Computed values

We ran TASK on an In vacancy near the interface of Al$_{2}$O$_{3}$ on In-terminated InP(001) (at 0.2 Å into InP off interface 1, the cation-terminated InP (001) upper face bordering Al$_{2}$O$_{3}$, with bonds to 3 O and 2 P) (remark: one site in one model; the defect moves or rebonds away from this site; includes a wider rearrangement of the stack; not converged with the cell's size; the same calculation in HSE06 missed its lab check) and found that its effective correlation energy U (negative for negative-U behavior), charge state 0 is -2.41 eV.
When Ir(100) + 13.6 O/nm² (adsorbed on the bare surface) (1.18 nm² supercell) is calculated with r²SCAN+rVV10 (remark: from a provisional projection), the mean ICOHP of the intact Ir–Ir back bonds before modification, for surface Ir bonded to 2 O of the added atoms is -1.62 eV and the average back-bond ICOHP to Ir after surface modification (unbroken bonds, surface Ir with 2 added O) is -1.32 eV.
We ran ωB97M-V//ωB97X-D3(BJ) (ωB97X-V for some structures) on the gas-phase reaction MoO2(acac)2 + cyclo[NHSiH2NHSiH2] → MoO2(cyclo[NSiH2NHSiH2])(acac) + Hacac (second reactant: a molecular model of a silazane ring of two Si; surface modeled: silicon nitride; Hacac: acetylacetone (enol), acac: acetylacetonate) (remark: not checked against measurements; the saddle lies below the separated products; a structure keeps a stray imaginary mode) and found that its activation enthalpy ΔH‡ at 298 K for the singlet pathway from isolated reactants is 7.0 kJ/mol.
We ran hybrid DFT (HSE06) on an O vacancy with 2 N in place of 2 O beside it near the interface of orthorhombic HfO2(100) on amorphous SiO2 (d = 0.3 Å from interface 1, in the o-HfO$_{2}$ region) (remark: one site in one model; a metastable level; includes a wider rearrangement of the stack; this method missed its lab check) and found that its ε(+3/+2) − E$_{VBM}$ (orthorhombic HfO$_{2}$) is 1.90 eV.
When a shorted capacitor of polar (Pca21) ZrO2 (001) between N-ended ZrN(111) electrodes (8 cation planes thick, rock-salt ZrN strained to fit the film, single domain, polarization counted from cubic fluorite) is calculated with PBEsol on r²SCAN+rVV10 geometries (remark: not checked against measurements; the electrode is strained by up to 6.2%; an electrode reconstructed; an interface reacted), the out-of-plane E-field in the film (negative if depolarizing) is -3.2 MV/cm.
When neutral Si–O bond hydrolysis in Si(OSiH$_{3}$)$_{2}$(OH)–OH (SiO$_{2}$ cluster model) in water (competing associative path, not the lowest found, 3 extra explicit waters, pure water) is calculated with ωB97M-V/C-PCM//B3LYP-D4 (remark: this method missed its lab check), the Gibbs energy of activation at 25 °C taken as the largest increase from the reactants or any preceding minimum is 95.8 kJ/mol.
When an O atom (bonded to 2 In and 1 Ga; 3.24 Å from the defect) at an O vacancy with one H 3.6 Å away (charge -1; as H on metal; the missing O was bonded to 1 In, 2 Ga and 1 Zn; the metals nearest to the vacant site are Ga at 1.3 Å, In at 1.7 Å, Zn at 2.7 Å, Ga at 3.1 Å and Zn at 3.3 Å) in amorphous indium gallium zinc oxide with an atomic ratio of In:Ga:Zn = 2:1:3 is calculated with LAK on r²SCAN geometries (remark: such values missed their lab check; a learned potential made the glass; metals trap two of the electrons, and in HSE06 such forms are almost never as stable as charge +1), the ¹⁷O quadrupolar coupling constant C_Q is 4.17 MHz.
When one triplet O2 molecule in amorphous HfO2 (at one cell's bottleneck, in a ring of 4 Hf and 4 O atoms, centred 1.64 Å from the nearest atom of the undisturbed glass, closest contact O to O 2.11 Å) is calculated with rev-vdW-DF2 on r²SCAN+rVV10 geometries (remark: not checked against measurements; a learned potential made the glass; bonds of the glass change; the search can miss sites where the gas takes an electron or reacts; for the intact gas, which may also react with the glass; the gas is partly an ion, which semilocal DFT favours; some of the gas's spin passes to the glass; a lower path may be missing), the permeation activation energy E$_{P}$ (maximum along the most favorable pathway through the glass, measured from the free gas) is 2.95 eV and the migration energy E$_{m}$ (deepest site to the peak of the lowest-barrier path across the glass) is 1.94 eV.
We ran optB88-vdW//rev-vdW-DF2 on Mo(PF$_{3}$)$_{6}$* → Mo(PF$_{3}$)$_{5}$* + PF$_{3}$* on Mo(110) with 1.7 PF$_{3}$/nm² preadsorbed (supercell area of 1.75 nm²) (remark: the same calculation in rev-vdW-DF2 missed its lab check on clean surfaces' barriers; a lower path, on which other bonds change too, may exist; only an estimate, as no saddle converged) and found that its forward activation barrier from the adsorbed reactant is 1.25 eV and its transition-state energy relative to the gas-phase reactant is 0.32 eV.
We ran r²SCAN+rVV10 with HSE06 band edges on a substitutional Co impurity at the Bi site in paraguanajuatite (bismuth selenide) (under the most favourable growth conditions for the dopant, Δμ_Co = -0.26 eV and Δμ_Bi = -0.43 eV relative to the elemental phases) (remark: not checked against measurements) and found that its defect formation energy of the +3 charge state for E$_{F}$ at the valence band edge is 1.88 eV, its defect formation energy of the +2 charge state for E$_{F}$ at the valence band edge is 1.66 eV, its defect formation energy of the 0 charge state for E$_{F}$ at the valence band edge is 1.42 eV, its defect formation energy of the -1 charge state for E$_{F}$ at the valence band edge is 1.48 eV, its defect formation energy of the -2 charge state for E$_{F}$ at the valence band edge is 2.67 eV and its formation energy for E$_{F}$ in the middle of the band gap is 1.08 eV.
When the reaction Al(Me-amd)Cl* → AlCl* + Me-amd* on Al/Cu-terminated θ-CuAl2(101) (Me-amd: N,N'-dimethylacetamidinate) is calculated with rev-vdW-DF2 (remark: this method missed its lab check; the surface itself rearranges; DFT didn't follow the whole path), the forward activation barrier from the adsorbed reactant is 0.43 eV.
When the reaction Co* + Cl* + Hdmae(g) → Co(dmae)* + HCl(g) (dmae = 2-dimethylaminoethoxide) at a top Co atom (originally bonded to 5 Cl) on (10$\bar{1}$4) facet of CoCl$_{2}$ (1.49 nm² supercell) is calculated with HSE06-D3(BJ)//r²SCAN+rVV10 (remark: not checked against measurements), the reaction energy of ligand uptake is -0.40 eV.
We ran HISS on a-Al$_{2}$O$_{3}$/a-SiO$_{2}$ interface with a nearby oxygen vacancy (depth in a-Al$_{2}$O$_{3}$ = 1.2 Å, relative to interface 1) (remark: one site in one model; includes a wider rearrangement of the stack; an unsure charge correction; a lower structure may be missing; the same calculation in HSE06 missed its lab check) and found that its E(+2/0) − E$_{V}$, with E$_{V}$ of amorphous Al$_{2}$O$_{3}$ is 4.66 eV.
When an O atom (bonded to 4 Zn; 3.19 Å from the defect) at interstitial H (charge -1; as a hydroxyl; nearest metals Zn at 2.4 Å, Zn at 2.6 Å, Zn at 2.7 Å, Zn at 2.9 Å and Zn at 3.0 Å) in amorphous In-Zn oxide (In:Zn = 1:5) is calculated with HSE06 on r²SCAN geometries (remark: such values missed their lab check; a learned potential made the glass; it may ionize in a larger cell; metals trap two of the electrons, and in HSE06 such forms are almost never as stable as charge +1), the ¹⁷O quadrupolar coupling constant C_Q is 1.84 MHz.
We ran optB88-vdW//rev-vdW-DF2 on the reaction Al(hfac)* → Al* + hfac* on Al/Cu-terminated η2-CuAl(001) (axes b < c < a) (hfac: hexafluoroacetylacetonate) (remark: this method puts whole depositions too far uphill) and found that its energy change of the surface reaction, each species adsorbed on its own is 0.32 eV.
When an O atom (neighbours Ga at 1.82 Å (which has 4 O), Zn at 1.97 Å (4 O), In at 2.07 Å (5 O)) in amorphous indium gallium zinc oxide with an atomic ratio of In:Ga:Zn = 3:2:1 (non-defective cell, melt-quench realization 2, spectrum broadened by 1 eV, photon energies calibrated using the experimental ZnO peak) is calculated with r²SCAN with half a core hole (remark: such values missed their lab check; a learned potential made the glass), the X-ray absorption onset E$_{onset}$ at the O K edge (0.25 Mb criterion) is 532.42 eV, the intensity-weighted mean energy of the O K-edge absorption (528–548 eV) is 538.73 eV, the position of the 1st of 3 absorption peaks at the O K edge is 535.6 eV, the hν at the 2nd of 3 O K-edge absorption maxima is 537.9 eV and the energy of the 3rd of 3 absorption maxima at the oxygen K edge is 542.7 eV.